DFT results

Within r²SCAN with semicore states, an O atom (bonded to 2 In, 1 Ga and 1 Zn at 1.87 to 2.18 Å) in low-density amorphous InGaZnO4 (5.24 g/cm³) (melt-quench model no. 4, without defects) (remark: such values missed their lab check; a learned potential made the glass; the sign means little, as η is near 1) is found to have a quadrupole coupling C_Q of ¹⁷O of 1.99 MHz.